DFT results

DFT-r2SCAN gives the (2 1 1) Al₂Ag₆Mg surface in No. 71 a surface energy per unit area of 1.0 J/m2.
r2SCAN+rVV10 gives Cd₃Cu₈GdGe₄AsTe₄Se₁₁ in No. 6 a calculated bandgap energy of 0.2 eV.
DFT-r2SCAN gives the (1 1 1) In₂Pd₆B surface in No. 225 an electron work function of 4.8 eV.
r2SCAN+rVV10 gives Sn₅Hf₃O₁₆ in No. 5 a crystallographic density D_x of 8.03 g/cm3, a decomposition energy ΔE_d (compound minus competing phases) of 31 meV/atom and an energy of cohesion of 6.10 eV per atom.
DFT-r2SCAN gives a neutral missing Ni atom in Al₄Ni₅Si₄ in No. 215 (Ni-rich growth conditions) a formation energy E_f of 0.4 eV.
r2SCAN+U predicts that Ti15IrO32 in C2 (remark: the magnetic order is undecided) has a magnetic moment of 0.0 μB/atom.
DFT-r2SCAN gives the (110) surface of RhCu2Be3 in P4/mmm an electron work function of 5.0 eV.
DFT-r2SCAN predicts that the (1 0 0) HgNa₄Te₂ surface in No. 123 has a surface energy per unit area of 0.2 J/m2.
DFT-PBEsol gives Mo₃MgN₄ in No. 186 a ΔH_f of -0.6 eV per atom.
DFT-r2SCAN predicts that Lu4ScN5 in I4/m has a magnetic moment of 0.0 μB/atom.
r2SCANh gives La8Ti7IrNb7WO48 in P1 a calculated bandgap energy of 2.0 eV.
DFT-r2SCAN gives Ni6Ge6P in Pmn21 a crystallographic density D_x of 7.49 g/cm3, a decomposition energy ΔE_d (compound minus competing phases) of 46 meV/atom, an energy of cohesion of 4.42 eV per atom and a density of states at the Fermi energy of 0.31 per eV per atom.
r2SCAN, without spin-orbit coupling, averaged at 300 K, over all directions predicts that TiBiNaO₄ in No. 14 has an average effective mass of holes of 2.43 m_0.
DFT-r2SCAN predicts that Y₂TeO₆ in No. 150 has a crystallographic density D_x of 5.42 g/cm3, a decomposition energy ΔE_d (compound minus competing phases) of 12 meV/atom and an energy of cohesion of 5.84 eV per atom.
DFT-r2SCAN predicts that CoNiN in No. 123 has a largest site-resolved magnetic moment of 1.33 μB, a spontaneous magnetization of 0.00 T, an absolute value of the spin polarization at E_F of 0.00 % and an energetic preference for ferromagnetism over the lowest-lying alternative ordering of -39 meV per magnetic atom.
the study of doping limits (r2SCAN, against HSE06's band edges) gives CaGeO₃ perovskite in No. 62 a p-type doping limit above the VBM of 1.07 eV and an E_C − E_F at the n-type doping limit of -0.23 eV.
DFT-r2SCAN predicts that Nb4Mn3Fe in Im-3m (remark: the magnetic order is undecided) has a largest site-resolved magnetic moment of 1.65 μB, a spontaneous magnetization of 0.10 T, an absolute value of the spin polarization at E_F of 34 % and an energetic preference for ferromagnetism over the lowest-lying alternative ordering of 1 meV per magnetic atom.
DFT-r2SCAN predicts that the (331) surface of MgPtCd in F-43m has a surface energy per unit area of 0.9 J/m2.
r2SCAN+rVV10 gives the (1 0 1) VInMg₂N₄ surface in No. 121 a surface energy per unit area of 2.2 J/m2.
DFT-HSE06 gives MoWCsO₆F in No. 1 a calculated E_g (direct) of 4.16 eV.
DFT-r2SCAN predicts that ThSc₈La₇O₂₄ in No. 2 has an incompressibility of 167 GPa.
r2SCAN+U gives Ba4Ni3Cr(P2O7)4 in P1 a mean atomic volume of 14 Å³ per atom.
r2SCANh predicts that Zn₈Ge₆IrTaO₂₄ in No. 2 has a magnetic moment of 0.0 μB/atom.
RPBE predicts that the (101̄2) GaAu₂Mg surface in No. 194 has a RPBE ΔE_ads(*Cl) of -1.25 eV.